{"compound": "P21/c Hf0.5Zr0.5O2 with 12.5% of the cations replaced by Y, charge-balanced by O vacancies at 3.12% site concentration", "system": "Hf14Zr14Y4O62 SQS supercell, one configuration, matched to the polar phase's (001) plane at 0% biaxial strain, own lowest-energy orientation", "method": "HSE06 on r2SCAN+rVV10 geometries", "remark": "not checked against measurements", "highest occupied electronic level measured from that of the polar Pca2_1 film, with energies lined up at the anions [eV]": -0.06, "CBM relative to the polar Pca21 film's CBM, anion-aligned [eV]": -0.20}
{"compound": "rocksalt AlN co-doped with 2.08% Ti on the cation sublattice and 2.08% C on the anion sublattice", "system": "σ = 0, single SQS configuration, Al47TiCN47", "method": "LDA", "remark": "not checked against measurements", "a-axis lattice parameter [Å]": 4.020}